Simulation summary

With r²SCAN, we obtain for Sc3AsS2 in #164 a S NQCC (absolute value) of 1.13 MHz and a highest pure quadrupole resonance frequency of sulfur of 0.566 MHz.

Calculations on CsHgPuTe3 in P21/m with r²SCAN+rVV10 yield a closest Hg–Te contact distance of 2.78 Å, a closest Pu–Te contact distance of 3.10 Å and a closest Cs–Te contact distance of 3.77 Å.